Simulation summary

[r2SCAN+rVV10] TiBi₂ [#140], (101) surface plane, 8.9 Å thick layer (remark: doubtful: it includes the strain energy of another functional's geometry): surface energy per unit area = 0.9 J/m^2
[HISS] RuCoCu, film with its surfaces parallel to the (101̄0) planes, about 9 Å thick, with palladium in place of the outermost copper: magnetic moment = 1.2 Bohr magnetons per atom
[MS0] Sc₃Ga [#194] (remark: doubtful: it includes the strain energy of another functional's geometry): E_f = -0.3 eV per atom
[PBEsol] HfNiAl [#189], Au_Ni center (6-fold site), 1 in every 9 substituted: substitutional energy = 0.7 eV
[PBEsol] NbInS₂, film with its surfaces parallel to the (112̄0) planes, about 8 Å thick, with antimony in place of the outermost niobium: E_vac − E_F = 4.6 eV
[HSE06] ordered Cd₀.₆Zn₀.₄S₀.₂Se₀.₈ [#160], (112̄0) surface plane, 6.2 Å thick layer: calculated lowest direct band-gap energy E_dir = 2.553 eV
[MS-B86bl] MgFe6Ge4, (0001) film, about 13 Å thick (on the ordered crystal's own axes), with Pb for the outermost Ge: density of states within about 0.2 eV of the Fermi energy = 0.762 states/eV per atom, spin polarisation of the electronic states near the Fermi level = -26.18 %, highest spin moment of any atom = 2.302 Bohr magnetons
[HSE06] Ti₆N₂O [#162], (101̄0) surface plane, 8.9 Å thick layer (remark: doubtful: it includes the strain energy of another functional's geometry): surface energy per unit area = 2.9 J/m^2
[r2SCAN] MgY₂CoO₆ [#148], (112̄0) surface plane, 10.8 Å thick layer: EA = 5.4 eV
[SevenNet-0 (machine-learned potential)] SrHOBr [P63mc], (11-20) surface, 10.4 Å film: surface energy per unit area = 0.4 J/m^2
[HSE06] Ca3SbBr3 [Pm-3m]: calculated widest DOS gap near the Fermi level E_F = 2.495 eV, calculated E_LUMO − E_HOMO = 2.495 eV
[PET-OMAD-S (machine-learned potential)] Hf2TiMoN2 [Amm2], (010) surface, 11.2 Å film: surface energy per unit area = 2.3 J/m^2
[HISS] Sr₂Cu₂Zn [#12]: density of states within about 0.4 eV of the Fermi energy = 0.419 states/eV per atom
[LAK] NbW₄Si₁₀ [#139]: density of states within about 0.4 eV of the Fermi energy = 0.164 states/eV per atom
[PET-OMat-S (machine-learned potential)] marcasite-type nickel diselenide, (001) surface plane, 3.6 Å thick layer: surface energy per unit area = 0.4 J/m^2
[r2SCAN] Zr3Co4Si4 [Immm]: calculated band gap = 0.0 eV